Simulation summary

Task: estimate the r2SCAN+rVV10 with HSE06 band edges result for a P vacancy in rhombohedral CdInPS (space group R3m) (remark: further charges may be stable).
Answer: transition level above valence band (+3/+1) 0.20 eV, transition level below conduction band (+3/+1) 1.38 eV, transition level above valence band (+1/0) 1.03 eV, transition level below conduction band (+1/0) 0.55 eV, transition level above valence band (0/-1) 1.22 eV and transition level below conduction band (0/-1) 0.36 eV

Q: What does hybrid DFT (HSE06) give for an O self-interstitial paired with a Si-on-Ga substitution in monoclinic gallium(III) oxide?
A: The transition level above valence band (+1/-1) is 2.84 eV and the transition level below conduction band (+1/-1) is 1.34 eV.